Calculated properties

r2SCAN+rVV10 predicts that Li2AuI3 [C222] has an energy above the convex hull of competing phases of 31 meV/atom.
r2SCAN+rVV10 predicts that CsBiSb [C2/m] has an energy above the convex hull of competing phases of 14 meV/atom.
r²SCAN predicts that HfReTc [Imma] has an energy above the convex hull of competing phases of 39 meV/atom and a DOS at EF of 1.01 per eV per atom.
r²SCAN gives HfZrF8 [P-4] an energy above the convex hull of competing phases of 56 meV/atom.